Calculated properties

Within HISS, a (110)-oriented monoclinic PtAgO2 surface in C2/m, No. 12 (8.8 Å thin film) is found to have an ionization energy of 6.75 eV. Within r2SCAN+rVV10, the (11-20) surface of GaAl3N2P2 in P3m1 (7.0 Å film) is found to have an ionization energy of 5.53 eV. A (010) film of Cd2HgTe3 (about 14 Å thick ({110} on the underlying cubic axes), with S for the outermost Te) was studied in HISS, where its ionization energy equals 5.88 eV. Within r2SCAN, a nanosheet of HfZr2S6 is found to have an ionization energy of 6.78 eV. A sheet of ilmenite-type SnTiO3 in R-3 (1 layer) was studied in rVV10+U, where its ionization energy equals 5.59 eV. a (100)-oriented orthorhombic BeZnS2 surface in Pna2_1, No. 33 (12.4 Å thin film) was studied in r2SCAN+D3(BJ), where its ionization energy equals 6.44 eV. a (100)-oriented orthorhombic ordered GaP0.6As0.4 surface in Imm2, No. 44 (7.8 Å thin film) was studied in PBEsol, where its ionization energy equals 5.19 eV. a (11-20)-oriented rhombohedral InGa4AsSb4 surface in R3m, No. 160 (8.6 Å thin film) was studied in BEEF-vdW, where its ionization energy equals 4.86 eV. Within PBEsol, a (100)-oriented tetragonal ordered In0.2Al0.8N surface in I-4, No. 82 (10.6 Å thin film) is found to have an ionization energy of 5.85 eV. a (100)-oriented tetragonal MgCd2Hg2S5 surface in I-4m2, No. 119 (4.1 Å thin film) was studied in HSE06, where its ionization energy equals 6.38 eV. a (11-20)-oriented hexagonal BaAgP surface in P6_3/mmc, No. 194 (4.4 Å thin film) was studied in PBEsol, where its ionization energy equals 3.26 eV. Within PBEsol, a (10-11)-oriented ilmenite-type MgGeO3 surface (4.1 Å thin film) is found to have an ionization energy of 5.42 eV. a (11-20)-oriented trigonal Li2BaCaP2 surface in P-3m1, No. 164 (8.8 Å thin film) was studied in PBEsol, where its ionization energy equals 3.18 eV. Within PBEsol, a neutral I vacancy in a sheet of AcTlI (24-atom cell) (remark: doubtful) is found to have an ionization energy of 3.63 eV. Within HSE03, the (110) surface of GaVO4 in Cmcm (9.2 Å film) is found to have an ionization energy of 4.89 eV. Within r2SCAN+D3(BJ), a (11-20)-oriented rhombohedral ordered Mg0.5Hg0.5S surface in R-3m, No. 166 (7.9 Å thin film) is found to have an ionization energy of 6.30 eV.